DFT results

Within r2SCAN+rVV10, WV2S2Se4 (space group P3m1) (shear strain of +4.5% between the [11-20] and [1-100] directions) is found to have a net magnetic moment μ of 0.22 μB/atom.
Within r2SCAN+D3(BJ), PbH3BrClF (space group Pnma) (at 1 GPa) is found to have a calculated band gap of 2.86 eV.
Sr2ZrPdO6 (space group Fm-3m) was studied in HSE06, where its calculated smallest direct gap equals 3.167 eV.
Sc4S3 (space group Cmmm) was studied in PET-OMat-S (machine-learned potential), where its bulk modulus K equals 84 GPa.
Within WC, BaSe (space group Pm-3m) is found to have a direction-averaged hole mass m_h (harmonic mean) of 0.322 m_0.
Within HSE06, CN (space group Pnnm) (pressure: 4 GPa) is found to have a longest N–X distance (X = first-shell neighbor) of 1.463 Å and a volume change of -1.070 %.
Within r2SCAN+D3(BJ), C20H16Br2 (space group P-1) (+1.6% biaxial strain in the (001) plane, other dimensions held) (remark: doubtful) is found to have a direction-averaged hole mass m_h (harmonic mean) of 5.841 m_0.
BeCd3Se2Te2 (space group Pmm2) was studied in r2SCAN (remark: doubtful: two programs disagree under PBEsol), where its lattice constant c equals 12.49 Å.
Within PBEsol, HfZr5Se6 (space group P-62m) is found to have an elastic stiffness constant C33 of 193.7 GPa, an elastic stiffness constant C44 of 67.54 GPa, a VRH Poisson's ratio of 0.336, a longitudinal wave speed c_L in a polycrystal of 4.803 km/s, a transverse acoustic velocity v_T in polycrystalline form of 2.385 km/s and a Debye temperature derived from elastic moduli of 284.8 K.
Within vdW-DF3-opt1, CdHg4Se3STe (space group C2221) (biaxial ε_∥ = +2%, (010) plane) is found to have a calculated band gap of 0.00 eV.
Within PET-OMat-S (machine-learned potential), Sr2Pd3ZnGe4 (space group P-4m2) (+1% [001] uniaxial strain) is found to have a mean atomic volume of 20.5 Å^3/atom.
Ba2CuSi2O7 (space group P-421m) (at 6 GPa) was studied in r2SCAN0, where its calculated band gap equals 5.24 eV.
Hf2Rh3 (space group I4/mmm) was studied in TM (remark: doubtful: it includes the strain energy of another functional's geometry), where its E_form equals -0.77 eV per atom.
C2H4FNO (space group P-1) was studied in r2SCAN+D3(BJ), where its calculated band gap equals 5.09 eV.
C26H16O2 (space group P21/c) ((010) in-plane biaxial strain of +3%, no out-of-plane cell relaxation) was studied in HSE06+D3(BJ) (remark: doubtful: the cell isn't fully relaxed), where its electron effective mass equals 1.86 m_0.
Within HSE06, BSe (space group Fmm2) is found to have a calculated smallest direct gap of 3.968 eV.
Within r2SCAN+D3(BJ), VSn4Te10 (space group P-3m1) (-1% [11-20] uniaxial strain) (remark: doubtful: it relaxed to a cell whose proportions differ from the given one's by over 8%) is found to have an average DOS within approximately ±0.4 eV of the Fermi level of 0.464 states/eV per atom, a spin polarization near E_F of 20.17 %, a largest atomic spin magnetic moment of 1.978 μ_B, an E_strained − E_unstrained of -1.782 meV per atom and a uniaxial stress (+ tensile, − compressive) of -0.193 GPa.
LiVRuSi (space group F-43m) (in the LiTaRuSi lattice) was studied in PET-OMat-S (machine-learned potential), where its longitudinal wave speed c_L in a polycrystal equals 6.007 km/s, its transverse acoustic velocity v_T in polycrystalline form equals 3.482 km/s and its Debye temperature derived from elastic moduli equals 479.9 K.
Within PBEsol, Ba2Pd6GaAs (space group R-3m) (remark: without LO-TO splitting) is found to have a top zone-centre optical mode of 289 cm-1.
Within HSE06, ZrSeS (space group P-4m2) is found to have a calculated smallest direct gap of 0.764 eV.
CuAg5 (space group Cmmm) was studied in PET-OMat-S (machine-learned potential), where its lowest zone-center optical phonon frequency (negative if imaginary) equals 85.57 cm-1.
Within GAM, C14H14N4O4 (space group P-1) (biaxial ε_∥ = +1.5%, (100) plane) (remark: doubtful) is found to have an electron effective mass of 5.23 m_0.
LaSeH (space group P-6m2) (on the lattice of LuSeH) was studied in SCAN, where its strong-absorption onset (α = 10 μm⁻¹) equals 3.481 eV, its reflectance (589 nm) equals 26.32 %, its optical constant n at 589 nm equals 3.107, its imaginary part of the refractive index at 589 nm equals 0.000, its optical constant n at 193 nm equals 2.104 and its imaginary part of the refractive index at 193 nm equals 2.317.
Within r2SCAN, BeCd5Se6 (space group P3m1) is found to have an E_form of -0.71 eV per atom.